DFT results

## Ta2VB4 (Immm)
DFT (r2SCAN) results
local magnetic moment on V: 0.07 Bohr magnetons

## C8H10MnN12 (No. 2)
r²SCAN+rVV10 results
local magnetic moment on Mn: 4.18 Bohr magnetons

## Al4 Co2 Ga1 Zr1 (No. 139)
DFT (r2SCAN) results
local magnetic moment on Co: 0.26 Bohr magnetons

## Co1 Pt2 (No. 62)
DFT (r2SCAN) results
local magnetic moment on Co: 2.27 Bohr magnetons

## F6 Fe1 Na2 (No. 139)
r²SCAN+U results
local magnetic moment on Fe: 3.25 Bohr magnetons

## Ag2 Br8 Na1 Sb1 (No. 10)
r²SCAN+rVV10 results
local magnetic moment on Ag: 0.10 Bohr magnetons

## Cs3Y3PuO8 (R-3m)
r²SCAN+U results
local magnetic moment on Pu: 3.57 Bohr magnetons

## Cl6 Cs1 In2 Np1 (No. 146)
r²SCAN+rVV10 results
local magnetic moment on Np: 3.67 Bohr magnetons

## Cs1 F6 U1 (No. 148)
r²SCAN+U results
local magnetic moment on U: 0.88 Bohr magnetons

## Cr2 K3 Mn1 S6 (No. 12)
DFT (r2SCAN) results
local magnetic moment on Mn: 3.80 Bohr magnetons
local magnetic moment on Cr: 2.82 Bohr magnetons

## Mn2 Se6 Sn1 Tl2 (No. 12)
r²SCAN+rVV10 results
local magnetic moment on Mn: 3.95 Bohr magnetons
local magnetic moment on Sn: 0.05 Bohr magnetons

## Cr1 F6 H2 Rb1 (No. 15)
r²SCAN+U+rVV10 results
local magnetic moment on Cr: 2.38 Bohr magnetons